Computed values

2H-MoTe$_2$:As (P63/mmc, [As] = 2.6×10²⁰ cm⁻³, 1% of Te sites), bulk layered crystal, periodic array of neutral dopants, at the undoped r2SCAN+rVV10 lattice, no spin-orbit coupling by TASK on r2SCAN+rVV10 geometries (remark: not checked against measurements) -> arsenic character of the conduction band edge 0.1 %, minority-spin CBM minus majority-spin CBM 0.001 eV
ZnSe:As (F-43m, N_As = 6.9×10²⁰ cm⁻³, 3.12% of Se sites), periodic array of neutral dopants, at the undoped r2SCAN lattice, no spin-orbit coupling by LAK on r2SCAN geometries (remark: not checked against measurements) -> arsenic character of the conduction band edge 1.3 %, minority-spin CBM minus majority-spin CBM 0.005 eV